{"formula": "monoclinic HfO2", "sg": "P21/c", "case": "interstitial Hf, charge +3, spin 1/2, about C1 symmetry", "xc": "r2SCAN on HSE06 geometries", "sum of Hf atomic spin populations [electrons]": 0.73, "sum of O atomic spin populations [electrons]": 0.27}